Computed values

Br/Si(111) at a coverage of one Br on every top-layer Si atom, etch step (*Si)3SiBr + HF(g) → (*Si)3SiF + HBr(g) (HF replacing Br), lateral cell size: 1.15 nm² | rev-vdW-DF2//r2SCAN+rVV10 (remark: not checked against measurements) | adsorption energy before reaction (negative if bound): -0.17 eV | reaction energy (from the separated reactants to the separated products): -0.12 eV | reaction energy (from the separated reactants to the adsorbed products, before desorption): -0.37 eV | desorption energy of the gaseous product: 0.25 eV
amorphous SiO$_2$ with 4.1 OH/nm², reaction O-H* + SiMe3(NC4H8) → O-SiMe3* + pyrrolidine (first ligand exchange), 1.45 nm² simulation cell | rev-vdW-DF2//r2SCAN+rVV10 (remark: not checked against measurements; one patch of a glass that a learned potential made) | adsorption energy before reaction (negative if bound): -1.16 eV | reaction energy (from the separated reactants to the separated products): -0.89 eV | reaction energy (from the separated reactants to the adsorbed products, before desorption): -1.80 eV | desorption energy of the gaseous product: 0.91 eV